Computed values

Crystal, Space group, System, measured, Theory, Remark, Result
L10 CoPt, -, -1% uniaxial strain parallel to [001], "unstrained CoPt (phase not stated): band gap 0 eV (metallic, no gap)", LDA+SOC, -, calculated band gap 0.00 eV
Cd₂HgMnS₄, R3m, -, -, HSE06, not the ground state, net magnetization 0.62 μB/atom